First-principles data

* rhombohedral magnesium platinum oxide (MgPtO3) [R3c], (11-20)-oriented surface, film 7.7 angstroms in thickness: r2SCAN E_vac − E_CBM 6.13 eV